First-principles data

- AlO12Pu3Rb2 (C2/m): r2SCAN+U volume 16.4 Å³/atom
- Ba2BiGaO (P21/m): r2SCAN+rVV10 volume 30.8 Å³/atom
- LiCeOSe (P4/nmm): r²SCAN volume 18.5 Å³/atom
- HfIrRhZr (F-43m): r²SCAN volume 17.5 Å³/atom